crystal, system, theory, remark, most stable defect charge state with the Fermi energy at the top of the germanium valence band [e], stable defect charge at the n-type limit of the Ge gap (E_F = E_CBM) [e]
H interstitial near the Ge(001) interface with GeO2, "2.4 Å into the amorphous GeO2 from interface 1, bonded to 1 O at charge +1, bonded to 1 O at charge -1", HSE, "one site in one model; shallow levels aren't counted; the H stays a proton, with its electrons on the stack's own atoms", 0.00, -1
Ge dangling bond (backed by two Ge and one O) with P in place of the Ge near the interface of Al2O3 on Ge(001), "0.8 Å into the Ge from interface 1, the upper (001) face of Ge against Al2O3", TASK, one site in one model; shallow levels aren't counted, 0.00, -2
a Ge dangling bond (backed by three Ge) near the interface of HfO2 on Ge(001), "0.4 Å into the Ge from interface 1, the upper (001) face of Ge against HfO2", HSE, one site in one model; shallow levels aren't counted, 0.00, -1